Computed values

* BrRhTe (P2/m, No. 10): r2SCAN+rVV10 largest site-resolved magnetic moment 0.57 Bohr magnetons, Js 0.00 T, unsigned degree of spin polarisation at EF 0.0 %, energy advantage of parallel spin alignment over the best alternative arrangement -8.8 meV per magnetic atom
* VOBr (vanadium(III) oxybromide) (R-3, No. 148): GGA-PBE largest site-resolved magnetic moment 1.46 Bohr magnetons, Js 0.39 T, energy advantage of parallel spin alignment over the best alternative arrangement 61 meV per magnetic atom
* BaRhSi (P4/nmm, No. 129): r²SCAN largest site-resolved magnetic moment 0.05 Bohr magnetons, Js 0.05 T, unsigned degree of spin polarisation at EF 49 %, energy advantage of parallel spin alignment over the best alternative arrangement 19 meV per magnetic atom
* Fe4Li5O9 (P1, No. 1): r2SCAN+U largest site-resolved magnetic moment 3.69 Bohr magnetons, Js 0.00 T, energy advantage of parallel spin alignment over the best alternative arrangement -215 meV per magnetic atom
* LiNbO3-type lead nickelate: r²SCAN largest site-resolved magnetic moment 1.57 Bohr magnetons, Js 0.00 T, unsigned degree of spin polarisation at EF 0.0 %, energy advantage of parallel spin alignment over the best alternative arrangement -81 meV per magnetic atom
* GdNaO2 (R-3m, No. 166): r²SCAN largest site-resolved magnetic moment 6.86 Bohr magnetons, Js 0.00 T, energy advantage of parallel spin alignment over the best alternative arrangement -4.9 meV per magnetic atom
* CuLi4O4Zn (Pmm2, No. 25): r²SCAN (remark: the magnetic order is undecided) largest site-resolved magnetic moment 0.62 Bohr magnetons, Js 0.12 T, energy advantage of parallel spin alignment over the best alternative arrangement 1 meV per magnetic atom
* FeHO4V (Cc, No. 9): HSE largest site-resolved magnetic moment 3.94 Bohr magnetons, Js 0.00 T
* O4ReRu (I4_1md, No. 109): r²SCAN (remark: the magnetic order is undecided) largest site-resolved magnetic moment 0.24 Bohr magnetons, Js 0.14 T, unsigned degree of spin polarisation at EF 43 %, energy advantage of parallel spin alignment over the best alternative arrangement 0.0 meV per magnetic atom
* La2Ni2O5 (Pbam, No. 55): r2SCAN+U largest site-resolved magnetic moment 1.57 Bohr magnetons, Js 0.00 T, energy advantage of parallel spin alignment over the best alternative arrangement -89 meV per magnetic atom
* KLa2V3O9 (C2/m): r²SCAN largest site-resolved magnetic moment 0.93 Bohr magnetons, Js 0.00 T, unsigned degree of spin polarisation at EF 0.0 %
* FeNi2Si2 (P-3m1, No. 164): r²SCAN largest site-resolved magnetic moment 2.21 Bohr magnetons, Js 0.00 T, unsigned degree of spin polarisation at EF 0.0 %, energy advantage of parallel spin alignment over the best alternative arrangement -41.5 meV per magnetic atom